{"formula": "MgO (magnesia)", "case": "uniaxially strained by +1.5% along [110]", "xc": "PBE+D3(BJ)", "mean electron effective mass [m_e]": 0.35}